Computed values

According to HSE06, LiCuBeSnS4 [No. 7] has a volume of 19.1 Å³ per atom.